Simulation summary

BaSnO3(100) (Pm-3m) covered by KBr(100) (Fm-3m) was studied in r2SCAN+rVV10, where its interfacial work of separation equals 0.430 J/m^2, its smallest cross-interface atomic separation equals 2.79 Å and its interfacial dipole shift equals -0.714 eV. ZrRh3(111) (Pm-3m) covered by PdCoO2(0001) (R-3m) was studied in r2SCAN+rVV10, where its interfacial work of separation equals 5.15 J/m^2, its smallest cross-interface atomic separation equals 2.72 Å and its work function difference (film minus the substrate) equals 0.114 eV. CaS(100) (Fm-3m) covered by CuAu3(100) (Pm-3m) was studied in r2SCAN+rVV10 (remark: this method failed a lab check: work of separation), where its interfacial work of separation equals 0.966 J/m^2. Within r2SCAN+rVV10, AlN(10-10) (P63mc) covered by SrSn(010) (Cmcm) (remark: this method failed a lab check: work of separation) is found to have an interfacial work of separation of 1.58 J/m^2. Within r2SCAN+rVV10, CaO(100) (Fm-3m) covered by LuRh2(100) (Fd-3m) (remark: this method failed a lab check: work of separation) is found to have an interfacial work of separation of 1.30 J/m^2. CaMg2N2(0001) (P-3m1) covered by SrF2(111) (Fm-3m) was studied in r2SCAN+rVV10, where its interfacial work of separation equals 0.369 J/m^2, its smallest cross-interface atomic separation equals 2.26 Å and its interfacial dipole shift equals -0.937 eV. Fm-3m NaCl(100) on Fm-3m ZrO2(110) was studied in r2SCAN+rVV10, where its interfacial work of separation equals 0.672 J/m^2, its smallest cross-interface atomic separation equals 2.17 Å and its interfacial dipole shift equals 0.320 eV. BeSe(110) (F-43m) covered by Mg2Si(110) (Fm-3m) was studied in r2SCAN+rVV10, where its interfacial work of separation equals 0.448 J/m^2, its smallest cross-interface atomic separation equals 2.41 Å and its interfacial dipole shift equals -0.709 eV. Within r2SCAN+rVV10, Mg2NF(001) (I41/amd) covered by BaSe(100) (Fm-3m) is found to have an interfacial work of separation of 0.541 J/m^2, a smallest cross-interface atomic separation of 2.74 Å and an interfacial dipole shift of -0.213 eV. Within r2SCAN+rVV10, ZnO2H2(001) (P212121) covered by PtS(101) (P42/mmc) is found to have an interfacial work of separation of 1.31 J/m^2, a smallest cross-interface atomic separation of 2.05 Å and an interfacial dipole shift of -0.331 eV. Within r2SCAN+rVV10, WC(10-10) (P-6m2) covered by Pt(100) (Fm-3m), fit 3 is found to have an interfacial work of separation of 5.53 J/m^2, a smallest cross-interface atomic separation of 2.16 Å and a work function difference (film minus the substrate) of 0.279 eV. GeTe(11-20) (R3m) covered by Mg(10-10) (P63/mmc) was studied in r2SCAN+rVV10 (remark: this method failed a lab check: work of separation), where its interfacial work of separation equals 1.07 J/m^2.